Q: What does r²SCAN give for LiSn (Imma)?
A: The net magnetic moment μ is 0.00 μB per atom.

Task: estimate the r²SCAN result for Na2SrZrF8 (No. 97).
Answer: net magnetic moment μ 0.00 μB per atom

Task: estimate the r2SCAN+D4 result for Hf(CN2)2 (No. 10).
Answer: net magnetic moment μ 0.00 μB per atom

Task: estimate the r2SCAN+rVV10 result for TiO(SO4) (No. 14).
Answer: net magnetic moment μ 0.00 μB per atom

Task: estimate the r2SCAN+rVV10 result for Sr3SnGeN2 (No. 11).
Answer: net magnetic moment μ 0.00 μB per atom

Q: What does optB86b-vdW give for CdSnI4 (No. 51)?
A: The net magnetic moment μ is 0.00 μB per atom.

Task: estimate the r2SCAN+D4 result for VCO4 (No. 35).
Answer: net magnetic moment μ 0.00 μB per atom

Q: What does r²SCAN give for Li2ZnGe (No. 194)?
A: The net magnetic moment μ is 0.00 μB per atom.

Task: estimate the r²SCAN result for CaMg2Hg (No. 63).
Answer: net magnetic moment μ 0.00 μB per atom

Task: estimate the r²SCAN result for NaScO2 (No. 141).
Answer: net magnetic moment μ 0.00 μB per atom

Q: What does r²SCAN give for scheelite-type NaBiW2O8 (No. 82)?
A: The net magnetic moment μ is 0.00 μB per atom.

Task: estimate the r²SCAN result for TiMnAl2 (No. 123) (remark: the magnetic order is undecided).
Answer: net magnetic moment μ 0.77 μB per atom